## InGaZnO4 (amorphous, low density, 5.24 g/cm³), O atom (bonded to 2 In and 2 Zn; 3.12 Å from the defect) at interstitial H (charge -1; as a hydroxyl; nearest metals Zn at 2.5 Å, Ga at 2.7 Å, In at 2.9 Å, Ga at 3.3 Å and Ga at 3.6 Å)
r2SCAN results
remark: such values missed their lab check; a learned potential made the glass; metals trap two of the electrons, and in HSE06 such forms are almost never as stable as charge +1; includes a lasting rearrangement of the glass
¹⁷O quadrupole coupling constant (C_Q): 2.19 MHz
electric-field-gradient (EFG) asymmetry η: 0.63